Simulation summary

At the r²SCAN on HSE06 geometries level, Si on In's site next to interstitial O in bixbyite In2O3 (space group Ia-3) (charge +2, spin 1/2, on the In site with 6 O at a mean 2.19 Å, about C1 symmetry, nucleus: In with 6 O at 2.10 to 2.31 Å, 3.22 Å from the atom with the most spin) (remark: the isotropic part lacks core polarization) shows a ¹¹⁵In isotropic hyperfine constant of -34.3 MHz and an axial hyperfine parameter b for indium-115 (with A∥ = a + 2b) of 1.96 MHz. At the PBEsol on HSE06 geometries level, the W_In–v_In complex in InGaZnO4 (space group P2/m) (Ga and Zn ordered in rows, charge +1, spin 1/2, on the In site with 6 O at a mean 2.19 Å and the In site with 6 O at a mean 2.19 Å, about C1 symmetry, nucleus: In with 6 O at 2.13 to 2.24 Å, 5.06 Å from the atom with the most spin) (remark: the isotropic part lacks core polarization) shows a ¹¹⁵In isotropic hyperfine constant of -5.57 MHz and an axial hyperfine parameter b for indium-115 (with A∥ = a + 2b) of 0.24 MHz.